Calculated properties

Sb2OS2 (Cmc21) by DFT-LDA (remark: doubtful: it includes the strain energy of another functional's geometry) → formation energy from the elements -0.70 eV per atom